Crystal  Space group  Method  Volume [Å³ per atom]
CuFeV2O7  C2, no. 5  SevenNet-l3i5 (machine-learned potential)  12